a mean-field microkinetic model on RPBE//rev-vdW-DF2 (worse than guessing on published processes) gives thermal ALD of RhSi on Si-terminated MnP-type RhSi(011) (axes b < a < c) from [RhCl(CO)2]2, then SiH4 (doses: 10 Pa for 2 s then 100 Pa for 10 s, with 5 s purges) (remark: this model missed its lab check; growth from the precursor alone may be false; the model has no sink for the precursor's carbon, so any that stays limits growth; some by-products' volatility is assumed; saturation is unsure, as dense layers rebuild the surface; a dose's limit may be the assumed depth at some temperatures) a lowest temperature of the ALD window (scanned from 50 to 400 °C) of 100 °C.
a mean-field microkinetic model on r2SCAN+rVV10//rev-vdW-DF2 (worse than guessing on published processes) gives thermally activated ALD of Ir on the (111) face of iridium by dosing Ir(EtCp)(1,3-cyclohexadiene), then O2 and finally H2 in each cycle (doses: 10 Pa for 2 s then 100 Pa for 10 s then 100 Pa for 10 s, with 5 s purges, chd: 1,3-cyclohexadiene) (remark: this model missed its lab check; the model has no sink for the precursor's carbon, so any that stays limits growth) a lowest temperature of the ALD window (scanned from 50 to 400 °C) of 225 °C.
a mean-field microkinetic model on optB88-vdW//rev-vdW-DF2 (worse than guessing on published processes) gives thermal ALD of Ru on Ru(0001) from Ru(cod)(CO)3, then N2O (doses: 10 Pa for 2 s then 100 Pa for 10 s, with 5 s purges, cod: 1,5-cyclooctadiene) (remark: this model missed its lab check; the model has no sink for the precursor's carbon, so any that stays limits growth; near this end, the cycles swing, perhaps falsely, and their mean is taken) a lowest temperature of the ALD window (scanned from 50 to 400 °C) of 350 °C.
a mean-field microkinetic model on r2SCAN+rVV10//rev-vdW-DF2 (worse than guessing on published processes) gives thermal ALD of Rh on Rh(211) from Rh(acac)(CO)2, then O2, then H2 (doses: 10 Pa for 2 s then 100 Pa for 10 s then 100 Pa for 10 s, with 5 s purges, acac: acetylacetonate) (remark: this model missed its lab check; every site acts as a step edge in the model; the precursor already loosens a ligand as it lands; the model has no sink for the precursor's carbon, so any that stays limits growth; saturation is unsure, as dense layers rebuild the surface; the slab's lower magnetic state isn't used) a lowest temperature of the ALD window (scanned from 50 to 400 °C) of 100 °C.
a mean-field microkinetic model on r2SCAN+rVV10//rev-vdW-DF2 (worse than guessing on published processes) predicts that Mo(110) surface under thermal ALD of Mo with MoF5, HI and H2 supplied in turn (doses: 10 Pa for 2 s then 100 Pa for 10 s then 100 Pa for 10 s, with 5 s purges) (remark: this model missed its lab check; near this end, growth that counts as self-limited may still rise with the dose; near this end, a gap in growth may be false, as a full layer can jam in the model) has a lowest temperature of the ALD window (scanned from 50 to 400 °C) of 300 °C.
a mean-field microkinetic model on optB88-vdW//rev-vdW-DF2 (worse than guessing on published processes) gives CoSi2 thermal ALD (substrate: Si-terminated CoSi2(111), first pulse: Co(tmeda)Cl2, second pulse: SiH4) (doses: 10 Pa for 2 s then 100 Pa for 10 s, with 5 s purges, tmeda: tetramethylethylenediamine) (remark: this model missed its lab check; growth from the precursor alone may be false; the precursor already loosens a ligand as it lands; the model has no sink for the precursor's carbon, so any that stays limits growth; some by-products' volatility is assumed; saturation is unsure, as dense layers rebuild the surface; a dose's limit may be the assumed depth at some temperatures) a lowest temperature of the ALD window (scanned from 50 to 400 °C) of 100 °C.
a mean-field microkinetic model on optB88-vdW//rev-vdW-DF2 (worse than guessing on published processes) gives TiSi2 thermal ALD (TiBr4 → SiH4 → H2) on Si-terminated C54-TiSi2(111) (doses: 10 Pa for 2 s then 100 Pa for 10 s then 100 Pa for 10 s, with 5 s purges) (remark: this model missed its lab check; some by-products' volatility is assumed; saturation is unsure, as dense layers rebuild the surface) a lowest temperature of the ALD window (scanned from 50 to 400 °C) of 225 °C and a highest temperature of the ALD window (scanned from 50 to 400 °C) of 400 °C.
a mean-field microkinetic model on r2SCAN+rVV10//rev-vdW-DF2 (worse than guessing on published processes) predicts that thermal ALD of Ni2Si on Ni-terminated δ-Ni2Si(100) (b < a < c setting) using a NiCl2/SiHCl3/H2 pulse sequence (doses: 10 Pa for 2 s then 100 Pa for 10 s then 100 Pa for 10 s, with 5 s purges) (remark: this model missed its lab check; growth from the precursor alone may be false; saturation is unsure, as dense layers rebuild the surface; a dose's limit may be the assumed depth at some temperatures) has a lowest temperature of the ALD window (scanned from 50 to 400 °C) of 100 °C and a highest temperature of the ALD window (scanned from 50 to 400 °C) of 200 °C.
a mean-field microkinetic model on rev-vdW-DF2 (worse than guessing on published processes) gives thermal ALD, film: MoSi2, starting surface: tetragonal MoSi2(112), Si-terminated, pulse sequence: Mo(C6H6)2, SiH4, H2 (doses: 10 Pa for 2 s then 100 Pa for 10 s then 100 Pa for 10 s, with 5 s purges) (remark: this model missed its lab check; the model has no sink for the precursor's carbon, so any that stays limits growth; saturation is unsure, as dense layers rebuild the surface; rests on which adsorbates are assumed to crowd each other; the precursor may go on decomposing, so the real window may end far lower; the film may be impure) a lowest temperature of the ALD window (scanned from 50 to 400 °C) of 375 °C.
a mean-field microkinetic model on r2SCAN+rVV10//rev-vdW-DF2 (worse than guessing on published processes) predicts that thermal-mode ALD of NiSi, step 1 NiCl2, step 2 SiH3Cl, on the NiSi(111) growth surface with both Ni and Si in the terminating layer (doses: 10 Pa for 2 s then 100 Pa for 10 s, with 5 s purges) (remark: this model missed its lab check; growth from the precursor alone may be false; some by-products' volatility is assumed; a dose's limit may be the assumed depth at some temperatures) has a lowest temperature of the ALD window (scanned from 50 to 400 °C) of 325 °C and a highest temperature of the ALD window (scanned from 50 to 400 °C) of 400 °C.
a mean-field microkinetic model on rev-vdW-DF2 (worse than guessing on published processes) gives TaSi2-on-TaSi2(10-12) thermal ALD (Si-terminated starting surface, TaBr5 pulse, then SiH4 pulse, then H2 pulse) (doses: 10 Pa for 2 s then 100 Pa for 10 s then 100 Pa for 10 s, with 5 s purges) (remark: this model missed its lab check; some by-products' volatility is assumed; saturation is unsure, as dense layers rebuild the surface; a dose's limit may be the assumed depth at some temperatures) a lowest temperature of the ALD window (scanned from 50 to 400 °C) of 200 °C and a highest temperature of the ALD window (scanned from 50 to 400 °C) of 400 °C.
a mean-field microkinetic model on rev-vdW-DF2 (worse than guessing on published processes) predicts that thermal ALD of CoAl on Al/Co-terminated CoAl(110) from Co(acac)3, then Al(CH3)2Cl, then H2 (doses: 10 Pa for 2 s then 100 Pa for 10 s then 100 Pa for 10 s, with 5 s purges, acac: acetylacetonate) (remark: this model missed its lab check; the model has no sink for the precursor's carbon, so any that stays limits growth; the precursor may go on decomposing, so the real window may end far lower; the film may be impure) has a lowest temperature of the ALD window (scanned from 50 to 400 °C) of 400 °C.
a mean-field microkinetic model on rev-vdW-DF2 (worse than guessing on published processes) predicts that thermal ALD of Cu on Cu(111) from [CuCl]3, then H2 (doses: 10 Pa for 2 s then 100 Pa for 10 s, with 5 s purges) (remark: this model missed its lab check; growth may be false or begin too cold, as the functionals may put it too far downhill) has a lowest temperature of the ALD window (scanned from 50 to 400 °C) of 150 °C and a highest temperature of the ALD window (scanned from 50 to 400 °C) of 400 °C.